First-principles data

r2SCAN+U + SOC run on monoclinic yttrium cobalt oxide (YCo3O6) in C2/m, No. 12, free carriers (electrons) finished: absolute Seebeck coefficient S(T = 600 K) at doping level N = 1e+18 cm⁻³ = -788 uV/K, absolute Seebeck coefficient S(T = 600 K) at doping level N = 1e+19 cm⁻³ = -590 uV/K, absolute Seebeck coefficient S(T = 600 K) at doping level N = 1e+20 cm⁻³ = -393 uV/K, absolute Seebeck coefficient S(T = 600 K) at doping level N = 1e+21 cm⁻³ = -205 uV/K
r2SCAN + SOC run on CdSiN2 in I-42d, holes finished: absolute Seebeck coefficient S(T = 600 K) at doping level N = 1e+18 cm⁻³ = 756 uV/K, absolute Seebeck coefficient S(T = 600 K) at doping level N = 1e+19 cm⁻³ = 558 uV/K, absolute Seebeck coefficient S(T = 600 K) at doping level N = 1e+20 cm⁻³ = 362 uV/K, absolute Seebeck coefficient S(T = 600 K) at doping level N = 1e+21 cm⁻³ = 189 uV/K